Computed values

Ru(dmpd) adsorbed on Ru(0001), dmpd: 2,4-dimethylpentadienyl / r2SCAN+rVV10//rev-vdW-DF2 (remark: the same calculation in rev-vdW-DF2 missed its lab check) / reaction energy of formation from solid ruthenium, gaseous CH4 and gaseous H2 6.04 eV
a-SiO2 slab with 4.1 surface OH per nm², reaction O-H* + Hf(NEtMe)4 → O-Hf(NEtMe)3* + HNEtMe (Hf(NEtMe)4 = tetrakis(ethylmethylamido)hafnium) at a full inhibitor layer of butylphosphonic acid (bound by BuPO3H2 + OH* → PC4H10O3* + H2O; 3.4 per nm²), less one molecule per cell,, supercell area 1.45 nm², p_gas = 10 Pa / transition-state theory on HSE06-D3(BJ)//r2SCAN+rVV10 (remark: not checked against measurements; an unconfirmed saddle; one patch of a glass that a learned potential made; the separated products may be too high; the slab has a lower form; with estimated vibrations) / log10 of net reaction events per site per second at 150 °C, disregarding competing reactions -0.5 / log10 of net reaction events per site per second at 250 °C, disregarding competing reactions -1.9 / log10 of net reaction events per site per second at 350 °C, disregarding competing reactions -2.9
NiAl (nickel monoaluminide) (Pm-3m), tensile loading in the [211] direction, uniaxial stress state / r2SCAN / tensile stress (true) at 1% extension 2.10 GPa / tensile stress (true) at 2.5% extension 4.78 GPa / tensile stress (true) at 5% extension 8.47 GPa / tensile stress (true) at 7.5% extension 11.1 GPa / tensile stress (true) at 10% extension 12.9 GPa / tensile stress (true) at 12.5% extension 14.2 GPa
bare Mo(110), reaction SiH3(NiPr2) → SiH2(NiPr2)* + H* (SiH3(NiPr2) = (diisopropylamino)silane) at a full inhibitor layer of aniline (bound by aniline → C6H6N* + ½ H2; 2.6 per nm²), less one molecule per cell,, 1.54 nm² cell, gas at 10 Pa / transition-state theory on rev-vdW-DF2//r2SCAN+rVV10 (remark: not checked against measurements; from a constrained structure, not a true saddle; other bonds change too; the true top may be higher; with estimated vibrations) / base-10 logarithm of the reverse rate coefficient in s⁻¹ at 250 °C 4.6
InGaZnO4 (P2/m), interstitial N, Ga and Zn ordered in rows, charge +2, spin 1/2, about Cs symmetry, nucleus: O with 1 N at 1.36 Å and 1 Ga at 1.95 Å, 1.36 Å from the atom with the most spin / PBEsol on HSE06 geometries / a_iso(¹⁷O) -6.89 MHz / axial component of the ¹⁷O hyperfine tensor, (A∥ − A_iso)/2 -22.2 MHz / quadrupolar coupling constant χ of oxygen-17 -10.4 MHz / ∫(ρ↑ − ρ↓) dV over the atom's Voronoi cell 0.125 electrons
the gas-phase ion-pair formation e⁻ + SeEtF → SeF⁻ + C2H5⁺ + e⁻ / r2SCAN-D4//ωB97X-D3(BJ) (remark: not checked against measurements) / thermochemical threshold E_th(0 K) 8.63 eV
hydroxylated monoclinic HfO2(-111), with 2.3 terminal OH and 2.3 bridging OH per nm², band of the Hf-O stretch of OH bonded to Hf (mixed with the torsion of OH bonded to Hf; one mode per cell) at the reacting site before the step O-H* + SiMe3Cl → O-SiMe3* + HCl, 1.3 nm² cell / r2SCAN+rVV10 / average length of the bonds undergoing the stretching vibration 2.037 Å / Cartesian force constant of the bonded pair projected onto the bond axis 12.6 eV/Å² / contribution of the assigned motion to the band 68 %
gas-phase reaction GaCl2(OiPr) → GaCl2(OH) + propene / PBE0-D3(BJ) (remark: not checked against measurements) / Δ‡H at 298 K (one step) 233.1 kJ/mol / entropy of activation at 298 K and 1 bar (one step) 7 J/(mol K)